Simulation summary

We ran r²SCAN on a (100)-oriented BaHAt surface [P4/nmm, #129] (thickness t = 14.2 Å) and found that its IP is 4.70 eV.
When Pb substituting for Bi in a sheet of NiBi2F8 (1 in 6) is calculated with r²SCAN (remark: not the ground state), the cell parameter a is 3.472 Å, the b-axis lattice constant is 19.36 Å, the out-of-plane distance between the outermost atoms is 2.993 Å, the average bond length at the dopant site (8 nearest neighbors) is 2.397 Å and the change in the in-plane area per atom is -0.262 %.
We ran PET-OMAD-S (machine-learned potential) on RuPdSb [F-43m, #216] and found that its bulk modulus B is 161 GPa.
We ran HSE on a P_{N} center (site 1 of 3) in Mg2TiSiN4 [Pmn2_1, #31] (substituted fraction x = 1/16) and found that its cell parameter a is 6.409 Å, its b-axis lattice constant is 5.785 Å, its lattice constant c is 5.113 Å, its average bond length at the dopant site (4 nearest neighbors) is 2.288 Å and its change in cell volume per atom is 3.777 %.